Computed values

Compound, Symmetry, System, Functional, Result
SnGe4Se2Te3, Cm, "(010) surface, 4.1 Å film", PET-OMat-S (machine-learned potential), surface energy per unit area 0.17 J/m²
ZrTi₂N₃, No. 139, "(110) slab, slab thickness = 6.5 Å", DFT-PBEsol, DOS near EF (about ±0.2 eV) 0.386 states/eV per atom
rhombohedral antimony, -, "(0001) slab, slab thickness = 14.7 Å", PET-OMAD-S (machine-learned potential), surface energy per unit area 0.28 J/m²
lead metaantimonate, No. 162, "neutral Pb interstitial, 27-atom supercell, referenced to the pure elements", DFT-PBE, formation enthalpy 2.51 eV
TiRuGe, -, "(001)-oriented slab, thickness t ≈ 12 Å (ordered-cell indices), Si substitution at the outermost Ti sites", DFT (LDA), work function φ 5.15 eV
Ge2Si7C3, Cm, "neutral Ge-on-C antisite (site 1 of 3), 36-atom cell, from the pure elements", DFT-r2SCAN, formation enthalpy -0.99 eV
Ti₃Se₄, No. 176, -, DFT-PBE, DOS near EF (about ±0.4 eV) 0.563 states/eV per atom
InB₃N₂P₂, No. 8, -, DFT-PBEsol, ρ 3.790 g/cm³; average nearest-neighbor distance ⟨dNN⟩ 1.685 angstrom; unit-cell edge length a 14.63 angstrom; b 2.801 angstrom; unit-cell parameter c 10.21 angstrom; conventional-cell β 96.32 degrees